Computed values

Formula, Symmetry, Functional, Theoretical direct band gap [eV]
Na2Ga2As2O7, P-3, HSE06 hybrid DFT, 5.45